{"formula": "Hf2Zr2C2SO", "sg": "No. 10", "xc": "r2SCAN meta-GGA", "DOS near E_F (about ±0.4 eV) [states/eV per atom]": 0.262, "enthalpy of mixing ΔH_mix from the R-3m end members Zr4C2SO and Hf4C2SO [meV/atom]": 3.446}